We ran r2SCAN meta-GGA on an In atom (bonded to 5 O and 1 H; to 6 O without the defect; 1.79 Å from the defect) at an O vacancy holding one H (charge -1; as H on metal; the missing O was bonded to 2 In and 2 Ga; nearest metals In at 2.0 Å, In at 2.3 Å, Ga at 2.3 Å, Ga at 2.3 Å and In at 2.9 Å) in amorphous mixed oxide of indium, gallium and zinc in the atomic proportions 3:2:1 (remark: such values missed their lab check, which had only other elements; a learned potential made the glass; it may ionize in a larger cell; metals trap two of the electrons, and in HSE06 such forms are almost never as stable as charge +1) and found that its QCC C_Q for In-115 is -160 MHz and its quadrupolar asymmetry parameter ηQ is 0.82.
When an In atom (bonded to 6 O at 2.07 to 2.27 Å) in non-crystalline In₂O₃ (defect-free, quenched sample 3) is calculated with r2SCAN meta-GGA (remark: such values missed their lab check, which had only other elements; a learned potential made the glass), the QCC C_Q for In-115 is -147 MHz and the quadrupolar asymmetry parameter ηQ is 0.83.